Calculated properties

formula  space group  system  functional  remark  result
In-doped layered hexagonal GaN (16.7% of cation sites, layers held flat)  -  clamped to the wurtzite phase's (0001) plane at +3% biaxial strain, one quasi-random Ga40In8N48 cell  r2SCAN+rVV10  -  mean q$_{B}$(Ga) 1.69 e; mean q$_{B}$(In) 1.65 e; mean q$_{B}$(N) -1.69 e
In_As near the HfO$_{2}$/In-terminated InAs(001) interface  -  8.2 Å into the InAs from interface 1, the upper cation-terminated (001) face of InAs against HfO2, at a site bonded to 4 In  HISS  one site in one model; one charge is only metastable; the same calculation in HSE06 missed its lab check  trap energy E$_{T}$ − E$_{V}$ for the 0/-1 transition, with respect to the InAs valence band 0.66 eV; trap energy E$_{T}$ − E$_{V}$ for the -1/-2 transition, with respect to the InAs valence band 1.02 eV
gaseous CFClBr2  -  name: dibromochlorofluoromethane  G0W0@ωB97X-D3(BJ)//ωB97X-D3(BJ)  -  negative of the energy of occupied level 1 relative to vacuum, counted from the highest, degenerate levels grouped 10.8 eV; negative of the energy of occupied level 2 relative to vacuum, counted from the highest, degenerate levels grouped 11.2 eV; negative of the energy of occupied level 3 relative to vacuum, counted from the highest, degenerate levels grouped 11.5 eV; negative of the energy of occupied level 4 relative to vacuum, counted from the highest, degenerate levels grouped 12.0 eV; negative of the energy of occupied level 5 relative to vacuum, counted from the highest, degenerate levels grouped 12.3 eV; negative of the energy of occupied level 6 relative to vacuum, counted from the highest, degenerate levels grouped 13.0 eV
SiH4 adsorbed on Co/Si-terminated CoSi(100) precovered with 1.3 iPr-amd per nm²  -  1.56 nm² cell, iPr-amd: N,N'-diisopropylacetamidinate  rev-vdW-DF2  this method missed its lab check on clean surfaces; it may split as it lands  adsorption energy (negative values indicate binding) -1.14 eV
m-HfO$_{2}$  -  Zr-F pair (Zr$_\text{Hf}$–F$_\text{O}$), in its lowest form at each charge  r2SCAN  not checked against measurements  ΔV$_{rel}$ (q = +1, E$_{F}$ = E$_{V}$) 0.5 Å³; relaxation volume (charge state +1, electron reservoir at the CBM) 1.4 Å³; formation energy shift per percent of tensile biaxial (001) strain, q = +1, at E$_{F}$ = E$_{V}$ -3 meV/%; formation energy strain slope, uniaxial tension ∥ [100], q = +1, E$_{F}$ − E$_{VBM}$ = 0 26 meV/%
SiH$_{3}$CH$_{3}$* → SiH$_{2}$CH$_{3}$* + H* on Ni/Si-terminated NiSi(111) with 1.9 Cp/nm² preadsorbed  -  1.54 nm² cell  harmonic transition-state theory on rev-vdW-DF2  this method missed its lab check on clean surfaces' barriers  log10 of the reverse rate constant in s⁻¹ at 300 °C, per site at unit coverages 0.2
diffusion of the pair of substitutional Cu and a vacancy on Ta sites along the (10-12) twin boundary in WC-type TaN  -  -  PBEsol  not checked against measurements; the defect probably lies lower away from the boundary; not relaxed in its magnetic state  lowest-direction migration energy relative to bulk 0.38 eV; migration barrier in the easiest direction minus the bulk's, plus the segregation energy -0.71 eV
glassy Al$_{3}$O$_{3}$N  -  reaction Al-O + NH3 → Al-NH2 + H-O of one molecule with one Al-O bond, at one 1.98 Å bond picked for a low transition state, with the attacked Al bonded to 4 O and 1 N, and the leaving O to 3 Al at angles of 89° and 138° to the bond  r2SCAN+rVV10  a learned potential made the glass; the attacked bond doesn't fully break; a higher saddle may lie on the way  calculated HOMO–LUMO gap of the transition-state cell at Γ 3.90 eV
an extra Co atom in amorphous Ge2As3Se5  -  Fermi level at mid-gap  HSE06 on r2SCAN geometries  not checked against measurements; a learned potential made the glass; the guest binds to a flaw of the glass in some cells  thermodynamically stable charge state 1 e
InP  F-43m  Ni on In's site at the P core of the 30° Shockley partial, Burgers vector 1/6⟨112⟩, line along ⟨110⟩, glide plane (111), core structure: glide set, with its core atoms paired along the line, one defect per 16.7 Å of line  HSE06 on r2SCAN geometries  not checked against measurements  stable q (core site, E$_{F}$ − E$_{V}$ = E$_{g}$/2) -1 e; thermodynamically stable defect charge state in bulk, midgap Fermi level -1 e; charge transition level ε(0/-1) in the bulk, relative to the VBM 0.23 eV
amorphous In-Ga oxide (In:Ga = 3:1)  -  In atom (neighbours O at 2.12, 2.15, 2.21, 2.34, 2.48 and 2.61 Å; H at 1.87 Å; nearest metal In at 3.28 Å; 1.87 Å from the defect) at an O vacancy holding two H (charge 0; as two H on metals; the missing O was bonded to 3 In and 1 Ga; nearest metals In at 2.1 Å, Ga at 2.2 Å, In at 2.3 Å, In at 2.4 Å and In at 3.3 Å)  HSE06 on r2SCAN geometries  such values missed their lab check, which had only other elements; a learned potential made the glass  nuclear quadrupole interaction constant C_Q(¹¹⁵In) -236 MHz; asymmetry parameter of the nuclear quadrupole interaction 0.40
ZnGaInO$_{4}$  P2/m  N interstitial (N$_\text{i}$), Ga and Zn ordered in rows, charge 0, spin 1/2, about Cs symmetry, nucleus: O with 1 Zn at 1.99 Å and 3 In at 2.13 to 2.18 Å, 3.84 Å from the atom with the most spin, mean of 2 alike  r2SCAN on HSE06 geometries  -  oxygen-17 quadrupole coupling constant (QCC) 0.98 MHz; Voronoi spin population of the atom 0.009 electrons
a-In–Ga–Zn–O with cation ratio In:Ga:Zn = 5:1:3  -  O atom (bonded to 4 In and 1 Zn; 3.08 Å from the defect) at an O vacancy holding one H (charge +1; as H on metal; the missing O was bonded to 2 In and 2 Zn; nearest metals In at 1.9 Å, Zn at 2.0 Å, Zn at 2.4 Å, In at 2.6 Å and Ga at 3.5 Å)  r2SCAN  such values missed their lab check; a learned potential made the glass  C_Q(¹⁷O) -2.23 MHz; asymmetry parameter of the nuclear quadrupole interaction 0.62
B-Ta2O5  C2/c  interstitial Co  HSE06  a lower state may be missing; a further charge may be stable; this method missed its lab check  lowest value of q among the stable charge states 0.00 e
BaSnO3  Pm-3m  cleavage on the (100) plane, cubic perovskite structure, cut between atomic planes 2.07 Å apart, with Ba and O outermost on one side and Sn and O on the other  PBEsol on rescaled r2SCAN geometries  not checked against measurements; may depend on the slab's thickness  relaxed W$_{sep}$ (1×1 cell, total for the two surfaces) 2.21 J/m²; unrelaxed work of separation (both surfaces combined) 2.32 J/m²
otherwise H-saturated Si(110) surface  -  band of the Si-H stretch of SiH bonded to three Si (mixed with the antisymmetric Ge-H stretch of GeH3 bonded to Ge; 2 modes per cell) at the reacting site after the step Ge2H6(g) → GeH3* + GeH3* (at two bonded surface atoms (bare Ge and bare Ge)), 1.3 nm² cell  r2SCAN+rVV10  not checked against measurements; the product may have lower forms  IR intensity per cell with the field normal to the surface 5.5 km/mol